Task: estimate the DFT-r2SCAN result for a Ga atom (bonded to 4 O; 3.34 Å from the defect) at an O vacancy (charge +2; the missing O was bonded to 2 In, 1 Ga and 1 Zn; nearest metals In at 2.0 Å, Zn at 2.1 Å, Ga at 2.3 Å, In at 2.8 Å and In at 2.8 Å) in amorphous InGaZnO₄ cooled from the melt at 3 K/ps (remark: not checked against measurements; a learned potential made the glass; includes a lasting rearrangement of the glass; without the cell's charged background, about 0.2 eV higher per unit of positive charge; with the core hole its sign may differ).
Answer: ΔEB(Ga 1s, initial state) with respect to the pristine-film Ga average -0.06 eV and ΔEB(Ga 1s, initial state) with respect to the same site in the defect-free cell 0.03 eV